Simulation summary

Q: What does LDA give for Hf2VSe4Te2 (C2/m)?
A: The average DOS within approximately ±0.2 eV of the Fermi level is 0.601 states/eV per atom, the spin polarization near the Fermi level is 72.04 % and the max. atomic spin moment ms is 1.605 Bohr magnetons.

Task: estimate the HSE result for PtMoSe3Te (Pm).
Answer: average DOS within approximately ±0.2 eV of the Fermi level 0.289 states/eV per atom